| compound | symmetry | method | volume [A^3/atom] |
|---|---|---|---|
| CrV3P4 | Pm | DFT-PBEsol | 12.6 |
| MoWCo4Ni2 | Cmmm | MACE-MPA-0 (machine-learned potential) | 11.7 |